When GaPd2 (Pnma, no. 62) (r²SCAN geometry, b < a < c setting) is calculated with LAK, the ρ₀λ product along a (constant mean free path approximation) is 19.7 ×10⁻¹⁶ Ω m², the ρ₀λ product along b (constant mean free path approximation) is 11.0 ×10⁻¹⁶ Ω m², the product of bulk resistivity and electron mean free path for current along c, with constant mean free path is 10.5 ×10⁻¹⁶ Ω m² and the ρλ product (constant mean free path, from the direction-averaged conductivity) is 12.6 ×10⁻¹⁶ Ω m².
We ran r²SCAN on Mg-doped ZnO (P63mc, 2.78% of Zn sites substituted, 1.2×10²¹ cm⁻³) (host at its undoped r2SCAN lattice constants, with an ordered array of neutral impurities) (remark: not checked against measurements) and found that its mean linear strain ε_lin if the fixed-cell constraint were released is -0.012 %, its strain along the c axis if the cell were allowed to relax is -0.068 %, its stress-free strain perpendicular to c is 0.016 %, its doping-induced linear strain coefficient β (ε = βN) is -0.10 Å3 and its calculated bandgap shift caused solely by the dopants' lattice strain is 0.002 eV.
We ran r²SCAN + transition-state theory on a-In-Ga-Zn-O (In:Ga:Zn = 1:2:1) containing an H_i defect (independent structural model 5 with 171 atoms) (remark: a learned potential made the glass; not checked against measurements) and found that its H/D diffusivity ratio, DH/DD, at 100 °C is 2.6, its H/D diffusivity ratio, DH/DD, at 200 °C is 2.2, its H/D diffusivity ratio, DH/DD, at 300 °C is 2.0 and its H/D diffusivity ratio, DH/DD, at 400 °C is 1.8.
We ran HSE06 ΔSCF on r²SCAN+rVV10 geometries on a surface O atom (bonded to 2 Hf, and to In of the adsorbate; level with the adsorbate-free surface's top heavy atom) beside intact adsorbed InMe3 on pristine monoclinic HfO2(-111) (adsorbed at an areal density of 0.76/nm²) (remark: its lab check passed, but had no case like this) and found that its O 1s core-level binding energy (CLBE, from the surface's pre-adsorption vacuum level, aligned to one measured peak) is 534.71 eV and its O 1s BE shift from the substrate signal is -0.78 eV.
When Li and Ti co-doped wurtzite AlN (8.33% and 16.7% of cation sites, respectively) (unstressed, disorder represented by a single Al36Ti8Li4N48 quasirandom cell) is calculated with LDA (remark: the same calculation in r2SCAN+rVV10 missed its lab check), the square of the thickness-mode electromechanical coupling factor kt is 16.7 %.
We ran r²SCAN + T-matrix and Boltzmann transport on a P interstitial in diamond-cubic germanium (charge +1, defect conc. 1E20 cm-3, w/o free-carrier scattering) (remark: this method missed its lab check on dopants that give free carriers) and found that its lattice thermal conductivity κL at 300 K with the defect modeled as a massless force-constant perturbation is 21.1 W/mK.
When Re incorporated on the Si sublattice in α-quartz silica (charge -1, spin 2, about C2 symmetry, nucleus: Si with 4 O at 1.58 to 1.63 Å, 3.18 Å from the atom with the most spin, mean of 2 alike) is calculated with DD-PBE0 on HSE06 geometries (remark: the ground state is unsure), the atomic spin population (Voronoi partitioning) is 0.009 electrons.
When an I atom (bonded to 3 Ru of the surface) of reacted SiI4 (split into I3Si (on Ru) and I (on Ru)) on (0001) surface of ruthenium with every fcc hollow occupied by one hydrogen atom (adsorbed at an areal density of 0.99/nm²) is calculated with r²SCAN ΔSCF on r²SCAN+rVV10 geometries (remark: its lab check passed, but had no case like this; other products may be lower), the I 3d5/2 core-level binding energy (CLBE, Fermi-level reference, aligned to one measured peak) is 619.47 eV.
We ran rev-vdW-DF2 on an adlayer of SiF on Si-terminated C49-TiSi2(021) (axes a < c < b) (1.36 nm² cell) (remark: not checked against measurements) and found that its Ē_f per adsorbate (θ = 0.7 nm⁻², zero of energy: HF(g), SiH4(g), H2(g)) is -1.79 eV, its Ē_f per adsorbate (θ = 2.2 nm⁻², zero of energy: HF(g), SiH4(g), H2(g)) is -1.73 eV, its Ē_f per adsorbate (θ = 3.7 nm⁻², zero of energy: HF(g), SiH4(g), H2(g)) is -1.58 eV and its Ē_f per adsorbate (θ = 11.1 nm⁻², zero of energy: HF(g), SiH4(g), H2(g)) is -1.28 eV.
We ran r²SCAN on r²SCAN+rVV10 geometries on substitutionally doped 2H-MoTe2 (P63/mmc, Ta on Mo, site fraction 12.5%, N_Ta = 1.6×10²¹ cm⁻³) (layered bulk crystal, periodic neutral dopants, pristine r2SCAN+rVV10 cell, no SOC) (remark: not checked against measurements) and found that its energy of the conduction valley at K relative to the band edge (undoped host) is 0.139 eV, its change on doping in the energy of the conduction valley at K relative to the band edge is 0.032 eV, its depth of the valence valley at K below the valence band edge (undoped host) is 0.071 eV and its change on doping in the depth of the valence valley at K below the valence band edge is -0.062 eV.
When an O atom (bonded to 2 Ga and 1 Zn; 2.91 Å from the defect) at an O vacancy holding one H (charge -1; as H on metal; the missing O was bonded to 2 Ga and 2 Zn; nearest metals Ga at 1.8 Å, Zn at 2.6 Å, Zn at 2.8 Å, Zn at 3.3 Å and Zn at 3.4 Å) in a-Ga-Zn-O (cation ratio Ga:Zn = 1:2) is calculated with HSE06 on r²SCAN geometries (remark: such values missed their lab check; a learned potential made the glass; metals trap two of the electrons, and in HSE06 such forms are almost never as stable as charge +1; includes a lasting rearrangement of the glass), the ¹⁷O quadrupole coupling C_Q (eQV_zz/h) is 4.70 MHz.
When an In atom (with a share of the trapped electrons; neighbours O at 2.08, 2.09, 2.27 and 2.31 Å; nearest metal In at 2.83 Å; 2.79 Å from the defect) at interstitial H (charge -1; as a hydroxyl; nearest metals In at 2.6 Å, In at 2.7 Å, In at 2.8 Å, In at 2.8 Å and In at 3.1 Å) in amorphous In2O3 is calculated with LAK ΔSCF on r²SCAN geometries (remark: not checked against measurements; a learned potential made the glass; it may ionize in a larger cell; metals trap two of the electrons, and in HSE06 such forms are almost never as stable as charge +1; includes a lasting rearrangement of the glass; without the cell's charged background, about 0.2 eV higher per unit of positive charge), the ΔBE(In 3d) relative to the In mean in the defect-free film is -0.32 eV.
We ran HSE06 ΔSCF on an O atom (bonded to 3 Al at 1.77 to 1.88 Å; 2.3 Å from the defect's centre; 3.7 Å into the amorphous Al2O3 from the interface) at interstitial H (charge -1; 2.2 Å into the amorphous Al2O3 from the interface) in a stack of Al2O3 on SiO2 (both amorphous) (remark: atoms' shifts narrowly missed their lab check; one small model of the interface; includes a wider rearrangement of the stack) and found that its O 1s BE shift vs. the same atom without the defect is 0.47 eV.
When Se on Si's site in zinc-blende SiGe (F-43m) (an ordered alloy, charge 0, atom: Si with 4 Ge at 2.38 to 2.40 Å, 3.9 Å from the defect) is calculated with HSE06 ΔSCF on r²SCAN geometries (remark: such values missed their lab check; one k-point can split like atoms by about 0.3 eV; the frozen core may make Si's shifts 10 to 20% too large), the Si 2p core-level binding energy shift from the defect-free crystal is 0.09 eV.
We ran r²SCAN-D4//ωB97X-D3(BJ) on the gas-phase dissociative ionization e⁻ + ZrF4(NMe3) → ZrF3(NMe3)⁺ + F + 2 e⁻ (remark: not checked against measurements) and found that its 0 K thermochemical threshold energy is 12.25 eV.
When gas-phase abstraction from SnCl2 by atomic hydrogen to form SnCl and HCl is calculated with transition-state theory with Eckart tunneling on r²SCAN-D4//ωB97X-D3(BJ) (remark: overstated, as the saddle lies below the reactants), the log10 of the high-pressure-limit rate constant (cm³ molecule⁻¹ s⁻¹) at 100 °C is -8.7, the log10 of the high-pressure-limit rate constant (cm³ molecule⁻¹ s⁻¹) at 200 °C is -8.6, the log10 of the high-pressure-limit rate constant (cm³ molecule⁻¹ s⁻¹) at 300 °C is -8.7 and the log10 of the high-pressure-limit rate constant (cm³ molecule⁻¹ s⁻¹) at 400 °C is -8.7.